{"formula": "Fr₂Te₅ (francium telluride)", "sg": "C2/m", "xc": "r2SCAN+rVV10", "heat of formation [eV/atom]": -0.65}
{"formula": "YInTe2", "sg": "P2/m", "xc": "r2SCAN+rVV10", "heat of formation [eV/atom]": -1.11}
{"formula": "C₄H₉CuNO₃", "sg": "P2₁/c", "xc": "r2SCAN+rVV10", "heat of formation [eV/atom]": -0.45}
{"formula": "BaRh₂In intermetallic", "sg": "R3̄m", "xc": "r2SCAN", "heat of formation [eV/atom]": -0.40}
{"formula": "Ba₂Pd₆InGe (barium palladium indium germanide)", "sg": "C2/m", "xc": "r2SCAN", "heat of formation [eV/atom]": -0.62}
{"formula": "CsMgSbCl₆", "sg": "P312", "xc": "r2SCAN+rVV10", "heat of formation [eV/atom]": -1.74}
{"formula": "FrRh(SO4)2", "sg": "P-1", "xc": "r2SCAN", "heat of formation [eV/atom]": -1.48}
{"formula": "Fe₂Co intermetallic", "sg": "P1̄", "xc": "r2SCAN", "heat of formation [eV/atom]": -0.11}
{"formula": "La₂Ag₆Zn intermetallic", "sg": "P3̄m1", "xc": "r2SCAN", "heat of formation [eV/atom]": -0.20}
{"formula": "YScBrCl₂", "sg": "C2/m", "xc": "r2SCAN+rVV10", "heat of formation [eV/atom]": -1.99}
{"formula": "C14H6F8Si", "sg": "C2/c", "xc": "r2SCAN+rVV10", "heat of formation [eV/atom]": -0.56}
{"formula": "Hf₂ZnN (hafnium zinc nitride)", "sg": "R3̄m", "xc": "r2SCAN", "heat of formation [eV/atom]": -1.05}
{"formula": "Sc4NiRh2Au", "sg": "R-3m", "xc": "r2SCAN", "heat of formation [eV/atom]": -0.82}
{"formula": "NaAgSiF6", "sg": "P312", "xc": "r2SCAN", "heat of formation [eV/atom]": -2.85}
{"formula": "Cs₂CaEuSb₂ (cesium calcium europium antimonide)", "sg": "P4̄m2", "xc": "r2SCAN+rVV10", "heat of formation [eV/atom]": -1.00}
{"formula": "Y₅ScRh₆ intermetallic", "sg": "Cmmm", "xc": "r2SCAN", "heat of formation [eV/atom]": -0.89}
{"formula": "ScNiIrZn intermetallic", "sg": "Pmmm", "xc": "r2SCAN", "heat of formation [eV/atom]": -0.59}
{"formula": "ZrZn₂Sn intermetallic", "sg": "P4/mmm", "xc": "r2SCAN", "heat of formation [eV/atom]": -0.35}
{"formula": "Na₄PuHf₃S₈ (sodium plutonium hafnium sulfide)", "sg": "R3̄m", "xc": "r2SCAN", "heat of formation [eV/atom]": -1.72}
{"formula": "Cu₆ZnAl₅ intermetallic", "sg": "Immm", "xc": "r2SCAN", "heat of formation [eV/atom]": -0.18}
{"formula": "AmRe₃O₁₂ (americium rhenium oxide)", "sg": "P6₃/m", "xc": "r2SCAN", "heat of formation [eV/atom]": -2.05}
{"formula": "Fe₆Ni₅Pt intermetallic", "sg": "Cmmm", "xc": "r2SCAN", "heat of formation [eV/atom]": -0.14}
{"formula": "YbAlPO", "sg": "Pmc21", "xc": "r2SCAN", "heat of formation [eV/atom]": -2.03}
{"formula": "ThInH (thorium indium hydride)", "sg": "Cmcm", "xc": "r2SCAN", "heat of formation [eV/atom]": -0.55}